First-principles data

Calculations on TiRuAl2 (No. 216) (+2.25% (111) biaxial strain) with PBEsol yield a cell volume per atom of 15 Å^3/atom.